First-principles data

crystal	space group	system	method	remark	formation energy [eV]
rock-salt AgCl	Fm-3m	neutral Cl vacancy, 32-atom cell, Ag-rich	PBEsol+D3(BJ)	-	0.6
CuAu-ordered GaAs0.5Sb0.5	-	neutral Li_i center, under +2.4% of biaxial strain in the (001) plane, 32-atom cell, from the pure elements	PET-OMat-S (machine-learned potential)	-	-0.5
In2Ga4Sb3As3	P3m1	neutral Ga interstitial, 36-atom cell, from the pure elements	LDA	doubtful: it includes the strain energy of another functional's geometry	0.8
trigonal HfMoC	P3m1	neutral V_Hf center, 27-atom cell, from the pure elements	PET-OMat-S (machine-learned potential)	-	4.6
rhombohedral Ti4C3N	R-3m	neutral V_N center, 32-atom cell, from the pure elements	PBEsol	doubtful: it includes the strain energy of another functional's geometry	3.0
SnBi4Te7	P-3m1	neutral Te-on-Bi antisite (site 2 of 2), 36-atom cell, from the pure elements	LAK	doubtful: it includes the strain energy of another functional's geometry	1.4
rhombohedral Sc3BiO6	R3	neutral V_Sc center (site 2 of 3), 40-atom cell, from the pure elements	PBEsol	doubtful	10.7
trigonal ordered AlSe0.625S0.375	P3m1	neutral V_Al center (site 5 of 8), 48-atom cell, from the pure elements	PBE+D3(BJ)	-	2.6
tetragonal aluminum thiophosphate	I-4	neutral Al_P center, 30-atom cell, from the pure elements	PBEsol	-	0.8
trigonal ZrPtS2Se2	P3m1	neutral Se_S center (next to 3 Zr), 24-atom cell, from the pure elements	r²SCAN+D3(BJ)	-	0.5
orthorhombic ordered WS1.5Se0.5	Pmn21	neutral V_W center (next to 3 S and 3 Se), 24-atom cell, from the pure elements	vdW-DF	doubtful: it includes the strain energy of another functional's geometry	4.2
monoclinic In3Al2P2As3	Cm	neutral V_Al center (site 2 of 2), 30-atom cell, from the pure elements	PET-OMat-S (machine-learned potential)	-	3.9
rhombohedral Cs4HgCdTe2	R-3m	neutral Hg_Cd center, under -2% of biaxial strain in the (0001) plane ({111} on the underlying cubic axes), 32-atom cell, from the pure elements	PBE	-	-0.6
trigonal CdZn5S4Se2	P3m1	neutral Cd_S center (site 4 of 4), 36-atom cell, from the pure elements	PET-OMat-S (machine-learned potential)	-	4.1
rhombohedral antimony	R-3m	neutral N_i center, 32-atom cell, from the pure elements	PBE+D4	doubtful: it includes the strain energy of another functional's geometry	2.0
Mo2SSe3	P3m1	neutral S-on-Se antisite (site 1 of 3), 24-atom cell, from the pure elements	PET-MAD-S 1.6+D3(BJ) (machine-learned potential)	-	-0.5
tetragonal stannic oxide	I4/m	neutral V_O center (site 2 of 2), 36-atom cell, O-rich	MACE-MPA-0+D3(BJ) (machine-learned potential)	-	4.1
rhombohedral ordered GeTe0.25Se0.75	R3m	neutral V_Te center, 32-atom cell, from the pure elements	PBE	doubtful: it includes the strain energy of another functional's geometry	1.1
monoclinic TiPt3SSe7	Pm	neutral S_Pt center (next to 2 S and 4 Se), 24-atom cell, from the pure elements	PBE	doubtful: it includes the strain energy of another functional's geometry	2.1
tantalum(IV) sulfide	-	neutral V_Ta center in a sheet, 36-atom cell, Ta-rich	SevenNet-l3i5 (machine-learned potential)	-	4.5
monoclinic Pb4SnS2Te3	C2/m	neutral Sn_Te center (site 1 of 2), 30-atom cell, from the pure elements	PET-MAD-S 1.6 (machine-learned potential)	doubtful: the cell's symmetry or starting geometry may have kept it from a lower structure	1.9
trigonal ordered W0.5Mo0.5Te2	P-3m1	neutral V_Te center (site 3 of 4), 36-atom cell, from the pure elements	LDA	doubtful: it includes the strain energy of another functional's geometry	3.3
trigonal ordered W0.5Mo0.5N	P3m1	neutral V_N center (next to 1 Mo and 3 W), 36-atom cell, from the pure elements	WC	doubtful: it includes the strain energy of another functional's geometry	1.8
TaMo3S8	Pmm2	neutral O interstitial, 24-atom cell, from the pure elements	LDA	doubtful: it includes the strain energy of another functional's geometry	-0.8